Calculated properties

1. ordered Cd₀.₅Hg₀.₅S₀.₅Te₀.₅ (Pmm2): DFT-LDA lowest optical phonon frequency at Γ (imaginary shown as negative) 25.57 cm^-1
2. H₂O₃PRbTe (Cm): GGA-PBEsol lowest optical phonon frequency at Γ (imaginary shown as negative) 68.57 cm^-1, average high-frequency dielectric constant 3.290, directionally averaged long-wavelength refractive index 1.814
3. MgN₂ (I4/mmm): DFT-LDA lowest optical phonon frequency at Γ (imaginary shown as negative) 167.7 cm^-1
4. alpha-B₂Mo: DFT-LDA (remark: doubtful: differences from other cells or methods may come from unequal k-meshes, smearings or other settings) lowest optical phonon frequency at Γ (imaginary shown as negative) 295.4 cm^-1
5. CoV₂ (Fm3̄m): optB88-vdW lowest optical phonon frequency at Γ (imaginary shown as negative) 216.5 cm^-1
6. CGe₂Si (Pmm2), uniaxial strain ∥ [010]: +2%: PET-MAD-S 1.6 (machine-learned potential) (remark: doubtful: it relaxed to a cell whose proportions differ from the given one's by over 8%) lowest optical phonon frequency at Γ (imaginary shown as negative) 144.8 cm^-1
7. As₂Te₃, two-dimensional structure, biaxial in-plane strain ε = +1.6%: GGA-PBEsol lowest optical phonon frequency at Γ (imaginary shown as negative) 36.86 cm^-1
8. AsIn₃Sb₂ (Imm2), uniaxial strain ∥ [100]: +0.75%: GGA-PBEsol lowest optical phonon frequency at Γ (imaginary shown as negative) 33.67 cm^-1